Simulation summary

Al8Mo3 (C2/m), exact stoichiometry, axes chosen so that β = 101°; RPBE + transition-state theory with r²SCAN vibrations (remark: the same calculation in r2SCAN missed its lab check on diffusion in compounds; a lower path may exist); diffusion activation energy Q of Mo in the c direction at 300 °C (net atomic transport, not tracer): 4.66 eV; log₁₀(D_c / cm² s⁻¹) for net Mo transport at 100 °C (non-tracer): -63.4; log₁₀(D_c / cm² s⁻¹) for net Mo transport at 300 °C (non-tracer): -41.5; log₁₀(D_c / cm² s⁻¹) for net Mo transport at 400 °C (non-tracer): -35.4
Al5Mo (R-3c), 0.2 at.% excess Al; r²SCAN + transition-state theory with r²SCAN vibrations (remark: this method missed its lab check on diffusion in compounds; uses lower magnetic states in which it wasn't relaxed; a lower path may exist); diffusion activation energy Q of Mo in the c direction at 300 °C (net atomic transport, not tracer): 4.85 eV; log₁₀(D_c / cm² s⁻¹) for net Mo transport at 100 °C (non-tracer): -67.6; log₁₀(D_c / cm² s⁻¹) for net Mo transport at 300 °C (non-tracer): -44.8; log₁₀(D_c / cm² s⁻¹) for net Mo transport at 400 °C (non-tracer): -38.5; pre-exponential factor of the net-transport (non-tracer) diffusion coefficient of Mo along the c axis: 0.006 cm²/s; activation volume ΔV* of the net-transport diffusion coefficient of Mo along c (not the tracer coefficient): 1.06 atomic volumes